Simulation summary

Q: What does hybrid DFT (HSE06) give for a Ga atom (bonded to 1 O at 2.26 Å and 2 As at 2.58 to 2.65 Å; 0.0 Å from the defect's centre; 0.2 Å into the GaAs from the interface) at a Ga dangling bond (backed by two As and one O) (charge -1; 0.2 Å into the GaAs from the interface) in a stack of Al2O3 on the Ga-terminated GaAs(001) surface (remark: one small model of the interface; includes a wider rearrangement of the stack)?
A: The intrinsic-atomic-orbital (IAO) charge of Ga (ground state) is 0.14 e.

Q: What does hybrid DFT (HSE06) give for a Ga atom (bonded to 4 O at 1.79 to 1.94 Å; 2.4 Å from the defect's centre; 1.1 Å into the amorphous In3GaZn2O8 from the interface) at an O vacancy (charge +2; 0.5 Å into the amorphous In3GaZn2O8 from the interface) in a stack of all-amorphous HfO2-on-In3GaZn2O8 stack (remark: one small model of the interface; includes a wider rearrangement of the stack)?
A: The intrinsic-atomic-orbital (IAO) charge of Ga (ground state) is 1.00 e.

Task: estimate the hybrid DFT (HSE06) result for a Ga atom (bonded to 3 N at 1.88 to 1.89 Å; 2.3 Å from the defect's centre; 1.1 Å into the Al0.25Ga0.75N from the interface at the metal face (0001) of Al0.25Ga0.75N) at an N vacancy (charge +3; 1.2 Å into the amorphous Si3N4 from the interface at the metal face (0001) of Al0.25Ga0.75N) in a stack of Si3N4 on the polar faces of Al0.25Ga0.75N (remark: one small model of the interface).
Answer: intrinsic-atomic-orbital (IAO) charge of Ga (ground state) 0.91 e

Q: What does hybrid DFT (HSE06) give for a Ga atom (bonded to 3 N at 1.93 to 1.95 Å and 1 O at 1.94 Å; bonded to the added O; 1.6 Å into the Al0.25Ga0.75N from the interface at the N face (000-1) of Al0.25Ga0.75N) at an N dangling bond (backed by two Ga and one Al) with O in place of the N (charge 0; 1.2 Å into the Al0.25Ga0.75N from the interface at the N face (000-1) of Al0.25Ga0.75N) in a stack of Al0.25Ga0.75N(0001) with an overlayer of Al2O3 (remark: one small model of the interface; the glass has partly ordered)?
A: The intrinsic-atomic-orbital (IAO) charge of Ga (ground state) is 0.92 e.

Q: What does hybrid DFT (HSE06) give for an added Ga atom (bonded to 3 Ga at 2.39 to 2.54 Å and 1 Al at 2.56 Å; 4.9 Å into the Al0.25Ga0.75As from the interface) at Ga on As's site (charge 0; spin moment 2 μB; 4.9 Å into the Al0.25Ga0.75As from the interface) in a stack of pseudomorphic Al0.25Ga0.75As on GaAs(001) (remark: one small model of the interface; the alloy is an ordered stand-in)?
A: The intrinsic-atomic-orbital (IAO) charge of Ga (ground state) is -0.21 e.

Task: estimate the hybrid DFT (HSE06) result for a Ga atom (bonded to 4 O at 1.89 to 2.01 Å and 1 S at 2.24 Å; bonded to the added S; 0.7 Å into the amorphous InGaZnO4 from the interface) at an O vacancy with added S (charge 0; 2.6 Å into the amorphous InGaZnO4 from the interface) in a stack of all-amorphous Al2O3-on-InGaZnO4 stack (remark: one small model of the interface).
Answer: intrinsic-atomic-orbital (IAO) charge of Ga (ground state) 0.96 e